TaW [Cmmm, No. 65], (010) slab, 9.3 Å thick; vdW-DF-cx (remark: doubtful: it includes the strain energy of another functional's geometry); surface energy γ 3.3 J m⁻²
BaSrAl₈ [C2/m, No. 12], point defect Zn_Al (site 3 of 3), 1 out of 24; DFT (PBE); ΔE_sub -0.2 eV
CsRbCd₂F₆ [Fm3̄m, No. 225]; DFT (LDA) (remark: doubtful); hole effective mass (harmonic mean over directions) 0.977 m_0
In₂SeS [P6̄m2, No. 187], point defect Si_In (next to 1 In and 3 Se), biaxial ε∥ = +0.8% on (0001), 25% Si; DFT (LDA) (remark: doubtful); total spin moment ms of the cell 0.265 μ_B; largest local spin magnetic moment μ_spin 0.062 μ_B
Hf₄Zr₂C₅N [Pm, No. 6]; PET-OMat-S (machine-learned potential); formation energy -1.2 eV/atom
Ga₂AsSb [P3m1, No. 156], point defect Sb_As×, 36-atom supercell; DFT (LDA); calculated electronic gap between occupied and empty levels 0.000 eV
RuCuAl₄ [R3̄m, No. 166]; PET-OMat-S (machine-learned potential); shear modulus (VRH average) 30.94 GPa; VRH Young's modulus 84.50 GPa; stiffness matrix element C11 144.9 GPa; stiffness matrix element C12 82.28 GPa; stiffness matrix element C13 81.84 GPa; stiffness matrix element C33 163.4 GPa
Al₄HfZrC₅ [Cm, No. 8], point defect Ge_Al (site 2 of 4), 1 out of 12; RPBE (remark: doubtful: it includes the strain energy of another functional's geometry); ΔE_sub 0.8 eV